Simulation summary

GaN, V_Ga–F_i, charge -1, spin 1/2, about C1 symmetry, nucleus: N with 3 Ga at 1.91 to 1.93 Å, with the most spin by HSE06 -> ¹⁴N isotropic hyperfine coupling constant 37.0 MHz, nitrogen-14 anisotropic hyperfine parameter (A∥ − a)/2 39.4 MHz, ¹⁴N nuclear quadrupole coupling constant 4.09 MHz, asymmetry parameter η 0.05, N↑ − N↓ in the atom's Voronoi cell 0.850 electrons, s contribution to the site's PAW-sphere spin magnetisation 0.024 electrons
beta-N4Si3, Ge_Si–V_Si, charge -1, spin 1/2, about C1 symmetry, nucleus: N with 1 N at 1.48 Å, 1 Si at 1.76 Å and 1 Ge at 1.80 Å, part of the defect, 4.04 Å from the atom with the most spin by r2SCAN on HSE06 geometries (remark: in a test radical the isotropic part was over 25% off the all-electron value) -> ¹⁴N isotropic hyperfine coupling constant -0.28 MHz, nitrogen-14 anisotropic hyperfine parameter (A∥ − a)/2 0.08 MHz
AlN, Al_i, charge +2, spin 1/2, about C3v symmetry, nucleus: N with 4 Al at 1.87 to 1.89 Å, 5.7 Å from the atom with the most spin, mean of 3 alike by r2SCAN on HSE06 geometries (remark: this charge is never the stable one; rough, as it's sensitive to the k-mesh; in a test radical the isotropic part was over 25% off the all-electron value) -> ¹⁴N isotropic hyperfine coupling constant 4.53 MHz, nitrogen-14 anisotropic hyperfine parameter (A∥ − a)/2 0.29 MHz
sinoite (N2OSi2), B_Si–H_i, charge -1, spin 1/2, about C1 symmetry, nucleus: N with 3 Si at 1.71 to 1.74 Å, 2.59 Å from the atom with the most spin by HSE06 (remark: this charge is never the stable one) -> ¹⁴N isotropic hyperfine coupling constant 4.96 MHz, nitrogen-14 anisotropic hyperfine parameter (A∥ − a)/2 1.67 MHz, ¹⁴N nuclear quadrupole coupling constant -2.26 MHz, asymmetry parameter η 0.09, N↑ − N↓ in the atom's Voronoi cell 0.027 electrons, s contribution to the site's PAW-sphere spin magnetisation 0.002 electrons